Calculated properties

At the HSE level, BaHfN<sub>2</sub> (#129) shows an electronic permittivity of 5.98, a refractive index of 2.45, a birefringence of 0.037, a reflectance below the gap of 0.176 and an electronic polarisability of 10.7 Å³ per formula unit.
At the r2SCAN+U and HSE06 level, BiNi<sub>2</sub>FeO<sub>6</sub> (#146) shows an electronic permittivity of 5.78, an ionic permittivity of 8.90, a refractive index of 2.41, a birefringence of 0.052, a reflectance below the gap of 0.170 and an electronic polarisability of 16.1 Å³ per formula unit.
At the r2SCAN+U+rVV10 and HSE06 level, TlMo<sub>2</sub>O<sub>2</sub>Cl<sub>7</sub> (#59) shows an electronic permittivity of 3.51, an ionic permittivity of 4.04, a refractive index of 1.87, a birefringence of 0.065, a reflectance below the gap of 0.093 and an electronic polarisability of 31.5 Å³ per formula unit.
At the HSE level, Y<sub>2</sub>NiPdO<sub>6</sub> (#14) shows an electronic permittivity of 5.86, a refractive index of 2.42, a birefringence of 0.081, a reflectance below the gap of 0.172 and an electronic polarisability of 16.7 Å³ per formula unit.
At the HSE level, NaNd<sub>3</sub>GeS<sub>7</sub> (#173) shows an electronic permittivity of 6.17, a refractive index of 2.48, a birefringence of 0.033, a reflectance below the gap of 0.182 and an electronic polarisability of 40.4 Å³ per formula unit.
According to r2SCAN and r2SCAN+rVV10, Cu<sub>2</sub>HgSiTe<sub>3</sub>S (#8) has an electronic permittivity of 12.2, an ionic permittivity of 4.20, a refractive index of 3.50, a birefringence of 0.420, a reflectance below the gap of 0.308 and an electronic polarisability of 38.0 Å³ per formula unit.
According to HSE, BiAl2Se4 (P4/nnc) has an electronic permittivity of 6.93, a refractive index of 2.63, a birefringence of 0.167, a reflectance below the gap of 0.202 and an electronic polarisability of 30.0 Å³ per formula unit.
When ZnSnP2 (sphalerite, F-43m) is measured, the electronic permittivity is 8.3. According to HSE, ZnSnP2 (P-4m2) has an electronic permittivity of 9.78, a refractive index of 3.13, a birefringence of 0.012, a reflectance below the gap of 0.266 and an electronic polarisability of 16.1 Å³ per formula unit.
According to HSE, WMoO<sub>6</sub> (#14) has an electronic permittivity of 8.16, a refractive index of 2.86, a birefringence of 0.051, a reflectance below the gap of 0.232 and an electronic polarisability of 17.3 Å³ per formula unit.
At the HSE level, BaCr<sub>2</sub>(P<sub>2</sub>O<sub>7</sub>)<sub>2</sub> (#2) shows an electronic permittivity of 2.81, a refractive index of 1.68, a birefringence of 0.033, a reflectance below the gap of 0.064 and an electronic polarisability of 24.9 Å³ per formula unit.
Experiment gives Ba2SiO4 (Pnma) a refractive index of 1.81 (at 589 nm, least principal value). At the r²SCAN level, Ba<sub>2</sub>SiO<sub>4</sub> (#62) (remark: has imaginary modes) shows an electronic permittivity of 2.94, an ionic permittivity of 8.18, a refractive index of 1.71, a birefringence of 0.003, a reflectance below the gap of 0.069 and an electronic polarisability of 12.3 Å³ per formula unit.
Experiment gives Mg2SiO4 (forsterite, Pnma) a size of the birefringence of 0.035 (at 589 nm, gamma minus alpha). Experiment gives Mg2SiO4 (olivine) a refractive index of 1.651 (at 589 nm, mean index). At the HSE level, gamma-Mg<sub>2</sub>SiO<sub>4</sub> shows an electronic permittivity of 2.86, a refractive index of 1.69, a birefringence of 0.000, a reflectance below the gap of 0.066 and an electronic polarisability of 5.99 Å³ per formula unit.